Computed values

Formula & Case & Functional & Remark & Result \\
\hline
amorphous oxide of In and Zn in the atomic ratio 5:1 & O atom (neighbours Zn at 1.86 Å (which has 4 O), In at 2.03 Å (5 O), In at 2.12 Å (5 O); 2.11 Å from the defect) at an O vacancy (charge +2; the missing O was bonded to 3 In; nearest metals In at 2.1 Å, In at 2.1 Å, In at 2.7 Å, Zn at 3.0 Å and In at 3.8 Å) & DFT (r2SCAN) & such values missed their lab check; a learned potential made the glass & electric quadrupole coupling constant C_Q of the O-17 nucleus 3.10 MHz; η (EFG) 0.38 \\
amorphous In-Ga oxide (In:Ga = 1:5) & O atom (bonded to 1 In and 2 Ga; 3.95 Å from the defect) at interstitial H (charge +1; as a hydroxyl; nearest metals Ga at 2.3 Å, Ga at 2.5 Å, Ga at 2.6 Å, Ga at 3.0 Å and Ga at 3.2 Å) & HSE06 on r2SCAN geometries & such values missed their lab check; a learned potential made the glass & electric quadrupole coupling constant C_Q of the O-17 nucleus 4.78 MHz \\
amorphous indium gallium zinc oxide with an atomic ratio of In:Ga:Zn = 10:1:1 & O atom (bonded to 4 In; 3.08 Å from the defect) at an O vacancy holding one H (charge -1; as H on metal; the missing O was bonded to 2 In and 1 Ga; nearest metals In at 1.6 Å, In at 2.1 Å, Ga at 2.4 Å, Zn at 3.6 Å and In at 3.9 Å) & DFT (r2SCAN) & such values missed their lab check; a learned potential made the glass; it may ionize in a larger cell; metals trap two of the electrons, and in HSE06 such forms are almost never as stable as charge +1 & electric quadrupole coupling constant C_Q of the O-17 nucleus -2.96 MHz; η (EFG) 0.57 \\
amorphous oxide of Ga and Zn in the atomic ratio 1:2 & O atom (bonded to 2 Ga and 1 Zn; 3.29 Å from the defect) at interstitial H (charge +1; as a hydroxyl; nearest metals Ga at 2.5 Å, Zn at 2.5 Å, Zn at 2.8 Å, Ga at 3.0 Å and Zn at 3.3 Å) & DFT (r2SCAN) & such values missed their lab check; a learned potential made the glass; includes a lasting rearrangement of the glass & electric quadrupole coupling constant C_Q of the O-17 nucleus 4.97 MHz; η (EFG) 0.56 \\
amorphous indium gallium zinc oxide with an atomic ratio of In:Ga:Zn = 3:2:1 & O atom (bonded to 1 Ga and 2 Zn; 3.78 Å from the defect) at an O vacancy holding one H (charge -1; as H on metal; the missing O was bonded to 2 In and 1 Ga; nearest metals In at 1.9 Å, In at 2.1 Å, Ga at 2.4 Å, Ga at 3.3 Å and Ga at 3.4 Å) & HSE06 on r2SCAN geometries & such values missed their lab check; a learned potential made the glass; it may ionize in a larger cell; metals trap two of the electrons, and in HSE06 such forms are almost never as stable as charge +1 & electric quadrupole coupling constant C_Q of the O-17 nucleus 5.31 MHz \\
amorphous oxide of In and Zn in the atomic ratio 2:1 & O atom (bonded to 3 In and 1 Zn; 3.34 Å from the defect) at an O vacancy (charge 0; the missing O was bonded to 3 In; nearest metals In at 1.9 Å, In at 2.0 Å, In at 2.5 Å, Zn at 3.0 Å and Zn at 3.1 Å) & LAK on r2SCAN geometries & such values missed their lab check; a learned potential made the glass & electric quadrupole coupling constant C_Q of the O-17 nucleus 3.18 MHz \\
amorphous oxide of In and Ga in the atomic ratio 1:2 & O atom (bonded to 2 In and 1 Ga at 1.89 to 2.13 Å), no defects, quench #5 & r2SCAN with semicore states & such values missed their lab check; a learned potential made the glass & electric quadrupole coupling constant C_Q of the O-17 nucleus 4.27 MHz \\
amorphous indium gallium zinc oxide with an atomic ratio of In:Ga:Zn = 2:1:3 & O atom (bonded to 1 In and 3 Zn; 2.95 Å from the defect) at an O vacancy holding two H (charge 0; as two H on metals; the missing O was bonded to 4 In; nearest metals In at 2.2 Å, In at 2.3 Å, In at 2.4 Å, In at 2.8 Å and Zn at 3.0 Å) & LAK on r2SCAN geometries & such values missed their lab check; a learned potential made the glass & electric quadrupole coupling constant C_Q of the O-17 nucleus -1.79 MHz \\
amorphous In-Ga-Zn oxide (In:Ga:Zn = 1:3:6) & O atom (bonded to 1 Ga and 3 Zn; 3.25 Å from the defect) at interstitial H (charge -1; as H on metal; nearest metals Zn at 1.7 Å, Zn at 1.7 Å, Zn at 3.1 Å, Zn at 3.1 Å and Zn at 3.3 Å) & HSE06 on r2SCAN geometries & such values missed their lab check; a learned potential made the glass; usually not the lowest form at this charge & electric quadrupole coupling constant C_Q of the O-17 nucleus 3.42 MHz \\
amorphous oxide of In and Zn in the atomic ratio 1:2 & O atom (bonded to 2 In and 2 Zn; 3.23 Å from the defect) at an O vacancy holding two H (charge 0; as two H on metals; the missing O was bonded to 2 In and 2 Zn; nearest metals In at 2.1 Å, Zn at 2.2 Å, Zn at 2.4 Å, In at 2.8 Å and Zn at 3.0 Å) & LAK on r2SCAN geometries & such values missed their lab check; a learned potential made the glass; includes a lasting rearrangement of the glass & electric quadrupole coupling constant C_Q of the O-17 nucleus 1.92 MHz \\
amorphous indium gallium zinc oxide with an atomic ratio of In:Ga:Zn = 1:4:1 & O atom (bonded to 1 In and 3 Ga at 1.85 to 2.24 Å), no defects, quench #8 & r2SCAN with semicore states & such values missed their lab check; a learned potential made the glass & electric quadrupole coupling constant C_Q of the O-17 nucleus 1.82 MHz \\
a-In$_{2}$O$_{3}$ & O atom (bonded to 4 In; 2.66 Å from the defect) at an O vacancy (charge 0; the missing O was bonded to 4 In; nearest metals In at 2.0 Å, In at 2.2 Å, In at 2.5 Å, In at 2.5 Å and In at 3.4 Å) & DFT (r2SCAN) & such values missed their lab check; a learned potential made the glass; it may ionize in a larger cell & electric quadrupole coupling constant C_Q of the O-17 nucleus -1.71 MHz; η (EFG) 0.70 \\
amorphous oxide of In and Ga in the atomic ratio 1:1 & O atom (bonded to 3 In and 1 Ga; 2.89 Å from the defect) at an O vacancy with one H 2.1 Å away (charge -1; as H on metal; the missing O was bonded to 2 In and 1 Ga; the metals nearest to the vacant site are Ga at 1.6 Å, In at 2.0 Å, In at 2.2 Å, In at 3.7 Å and Ga at 3.7 Å) & HSE06 on r2SCAN geometries & such values missed their lab check; a learned potential made the glass; it may ionize in a larger cell; metals trap two of the electrons, and in HSE06 such forms are almost never as stable as charge +1 & electric quadrupole coupling constant C_Q of the O-17 nucleus 1.89 MHz \\
amorphous In-Ga-Zn oxide (In:Ga:Zn = 3:1:2) & O atom (bonded to 1 In and 3 Zn; 2.72 Å from the defect) at an O vacancy with one H 2.8 Å away (charge -1; as H on metal; the missing O was bonded to 1 In, 1 Ga and 2 Zn; the metals nearest to the vacant site are Ga at 1.5 Å, In at 1.8 Å, Zn at 2.7 Å, Zn at 2.9 Å and Zn at 3.0 Å) & LAK on r2SCAN geometries & such values missed their lab check; a learned potential made the glass; it may ionize in a larger cell; metals trap two of the electrons, and in HSE06 such forms are almost never as stable as charge +1 & electric quadrupole coupling constant C_Q of the O-17 nucleus 3.09 MHz \\
amorphous oxide of Ga and Zn in the atomic ratio 2:1 & O atom (bonded to 3 Ga; 3.05 Å from the defect) at interstitial H (charge -1; as a hydroxyl; nearest metals Ga at 2.4 Å, Zn at 2.4 Å, Zn at 2.5 Å, Ga at 3.0 Å and Ga at 3.4 Å) & DFT (r2SCAN) & such values missed their lab check; a learned potential made the glass; metals trap two of the electrons; includes a lasting rearrangement of the glass & electric quadrupole coupling constant C_Q of the O-17 nucleus 5.90 MHz; η (EFG) 0.56 \\
amorphous oxide of Ga and Zn in the atomic ratio 5:1 & O atom (bonded to 2 Ga; to 3 Ga without the defect; 3.48 Å from the defect) at interstitial H (charge -1; as a hydroxyl; nearest metals Zn at 2.3 Å, Ga at 2.3 Å, Ga at 2.4 Å, Ga at 2.7 Å and Ga at 3.0 Å) & DFT (r2SCAN) & such values missed their lab check; a learned potential made the glass; metals trap two of the electrons; includes a lasting rearrangement of the glass & electric quadrupole coupling constant C_Q of the O-17 nucleus -5.69 MHz; η (EFG) 0.81 \\